Calculated properties

RPBE//rev-vdW-DF2 predicts that the reaction Ru(CH2CHCHCH2)(CO)3* → Ru(CH2CHCHCH2)(CO)2* + CO* on Ru(0001) precovered with 10.1 H per nm² (1.59 nm² cell) (remark: the search may have missed a lower arrangement of the layer) has a transition-state energy relative to the gas-phase reactant of -0.51 eV and a transition-state destabilization relative to the clean surface, both energies referenced to the gas (positive = less stable) of 0.43 eV. RPBE//rev-vdW-DF2 predicts that the reaction N2H4* → NH2NH* + H* on Mo(110) precovered with 5.3 Cl per nm² (1.12 nm² cell) (remark: the layer rearranges into a higher form than its reference, and a lower one may exist; any barrier to entering the layer is left out) has a transition-state energy relative to the gas-phase reactant of 0.27 eV.